crystal  space group  case  functional  remark  result
InGaZnO4 (amorphous)  -  Ga atom (with a share of the trapped electrons; neighbours O at 1.89 and 1.95 Å; H at 1.62 Å; nearest metal In at 2.61 Å; 1.59 Å from the defect) at an O vacancy holding one H (charge -1; as H on metal; the missing O was bonded to 1 In, 1 Ga and 1 Zn; nearest metals In at 1.5 Å, Ga at 1.6 Å, Ga at 2.6 Å, Ga at 3.5 Å and Ga at 3.6 Å)  r2SCAN  such values missed their lab check; a learned potential made the glass; the structure isn't a minimum in HSE06; metals trap two of the electrons, and in HSE06 such forms are almost never as stable as charge +1  ⁷¹Ga quadrupolar coupling constant C_Q -23.2 MHz; quadrupolar asymmetry parameter η_Q 0.81
monoclinic HfO2  P21/c  C on O's site next to interstitial H, on the O site with 4 Hf neighbours at a mean 2.20 Å, net spin 1 μB at charge 0 and 0 μB at charge -1, in a metastable form at charge 0  r2SCAN  one charge is never the lowest (negative U); such values missed their lab check  emission FWHM at 0 K for electron capture in charge state 0 0.51 eV
NiAl in the amorphous state  -  melt-quenched, atoms at rest  PBEsol + Kubo-Greenwood  the same calculation in r2SCAN missed its lab check on glasses; a learned potential made the glass  ρ_0 89.7 μΩ·cm
wurtzite AlN with Ca on 16.7% of the cation sites and Si on 16.7% of the cation sites  -  stress-free, one quasi-random Al32Ca8Si8N48 cell, uniform polarization reversal through the layered hexagonal structure  PBEsol  the same calculation in r2SCAN+rVV10 missed its lab check; real films switch at far lower fields  forward-switching intrinsic E_c, from the steepest gradient of the energy–polarization path 32.5 MV/cm; intrinsic switching field from the maximum slope of the energy path, backward 33.0 MV/cm
gas-phase reaction CO → C + O  -  -  a collision-limit estimate on CCSD(T)//PBE0-D3(BJ) with Lindemann falloff  not checked against measurements  log k upper limit (base 10, k in s⁻¹) at 300 °C and 100 Pa N2 -89.2
amorphous SiO2 with a surface OH density of 4.1 nm⁻²  -  C atom (in a molecule with no bond to the surface; bonded to 3 C) of intact adsorbed benzaldehyde, coverage 0.69 per nm²  r2SCAN ΔSCF on r2SCAN+rVV10 geometries  its lab check passed, but had no case like this; one small patch, and a learned potential made the glass; the surface is metastable, as it has a lower form; at best metastable, as a reacted form is lower  carbon 1s ionisation energy referred to the adsorbate-free surface's vacuum level after calibration against a single measured line 290.73 eV
surface-hydroxylated m-ZrO2(-111) (4.5 OH_br/nm²)  -  C atom (in C9H17N2O3Zr; bonded to H, 2 C and Zr; C-C 1.41 to 1.52 Å, C-Zr 2.50 Å; one of 2 alike) of the adsorbed product of the step O-Zr(C5H5)(NMe2)2* + O3 → O-Zr(NMe2)2(C5H5O3)* (earlier: ZrCp(NMe2)3 binds at O-H and loses NMe2 as HNMe2), coverage 0.75 per nm²  r2SCAN+rVV10  the product may have lower forms  r(C-H) 1.08 Å; z − z(top heavy atom of the adsorbate-free surface) 3.6 Å
H + MoCl5 → HCl + MoCl4 (abstraction, gas phase)  -  -  r2SCAN-D4//ωB97X-D3(BJ)  the same calculation in ωB97M-V missed its lab check on activation energies  enthalpy of activation at 298 K (triplet pathway, from separated reactants) -19.0 kJ/mol
H at an interstitial site in amorphous In-Ga-Zn oxide (In:Ga:Zn = 2:1:1 at. ratio)  -  Fermi level at the conduction band minimum, against ½H2  HSE06 (relaxed in HSE06)  a learned potential made the glass; not checked against measurements  site-to-site standard deviation of the formation energy in charge state +1 0.23 eV; formation energy standard deviation across sites (charge -1, -1 state restricted to the hydride) 0.24 eV
gaseous V(NCO)4  -  -  ωB97M-V//PBE0-D3(BJ)  -  multiplicity of the most stable spin state 2
gas-phase reaction TiCl4 + HI → TiCl3I + HCl  -  -  transition-state theory with Eckart tunneling on CCSD(T)//ωB97X-D3(BJ)  the same calculation in ωB97M-V missed its lab check on rates; its basis overbinds saddles with such heavy atoms, so the barrier is probably too low  log10 k at 100 °C (high-pressure limit, k in cm³ molecule⁻¹ s⁻¹) -21.9; log10 k at 200 °C (high-pressure limit, k in cm³ molecule⁻¹ s⁻¹) -19.9; log10 k at 300 °C (high-pressure limit, k in cm³ molecule⁻¹ s⁻¹) -18.5; log10 k at 400 °C (high-pressure limit, k in cm³ molecule⁻¹ s⁻¹) -17.5
Ru(0001) with 1 ML of H in fcc hollow sites  -  aniline adsorbed, 1.01 nm² cell  r2SCAN+rVV10  not checked against measurements  E_ads of the molecule (negative = bound) -0.82 eV
a-InGaZnO (In:Ga:Zn = 2:1:2)  -  O atom (bonded to 1 In, 2 Ga and 1 Zn; 2.53 Å from the defect) at interstitial H (charge +1; as a hydroxyl; nearest metals Zn at 2.4 Å, In at 2.5 Å, Ga at 2.5 Å, Ga at 2.5 Å and Zn at 2.6 Å)  LAK on r2SCAN geometries  such values missed their lab check; a learned potential made the glass  ¹⁷O C_Q -3.59 MHz
thin melt-quenched Al2O3 film on fcc Cu(111)  -  layer of 51 atoms per nm², mean of 2 samples, 89 Å² surface cell  LAK + Boltzmann transport  the same calculation in r2SCAN missed its lab check; a learned potential made the layer  diffuse scattering fraction 1 - p (0 for specular scattering) 0.662; thickness-normalised excess resistivity Δρ·d for one surface of a thick film 7.77 μΩ cm nm
surface reaction CH3NH_ads → CH3_ads + NH_ads over Ni(111)  -  -  rev-vdW-DF2  this method missed its lab check  transition-state energy relative to the adsorbed reactant 1.15 eV
gas-phase electron-impact dissociative ionization e + (CF3)2C=CH2 → H⁺ + (CF3)2CCH + 2e  -  parent molecule: hexafluoroisobutene  B2GP-PLYP-D3(BJ)//ωB97X-D3(BJ)  this method's mean absolute error is over its lab check's limit  reaction threshold energy from thermochemistry at 0 K 18.39 eV